Simulation summary

RbIBrCl (R3m, rhombohedral)
functional: DFT (LDA)
calculated bandgap energy: 1.73 eV

AlLi2H5 (P4/mmm, tetragonal)
functional: GW (G0W0@r²SCAN)
calculated bandgap energy: 3.72 eV

CdN2F2 (C2/m)
functional: DFT (LDA)
calculated bandgap energy: 4.04 eV

Hf5Hg (P4/mmm)
functional: DFT-HSE06
calculated bandgap energy: 0.00 eV

Au3Mo2Mg (P4/mmm, tetragonal), on the lattice of MgMo2Rh3
functional: r²SCAN+SOC
calculated bandgap energy: 0.00 eV

SiBr2Cl (C2/m, monoclinic), at 0.5 GPa
functional: BEEF-vdW
calculated bandgap energy: 4.19 eV

Al3In2N5 (R3m, rhombohedral), at 15 GPa
functional: evGW@r²SCAN
calculated bandgap energy: 2.63 eV

InAl3Ba2O8 (P3, trigonal)
functional: DFT-HSE06
calculated bandgap energy: 4.53 eV

NaLi2BiI6 (R3), +1.5% biaxial strain in the (0001) plane
functional: AM05
calculated bandgap energy: 2.66 eV

GaCdSbTe (R3m, rhombohedral), on the lattice of HgGaSbTe
functional: DFT-PBEsol
calculated bandgap energy: 0.00 eV

In2Si2O7 (C2/m), -1.6% uniaxial strain along [010]
functional: r²SCANh
remark: doubtful: the step to a band edge, which was taken from another method's bands, may not hold here
calculated bandgap energy: 4.62 eV

TiLuNO2 (I212121, orthorhombic)
functional: DFT-HSE06
calculated bandgap energy: 2.50 eV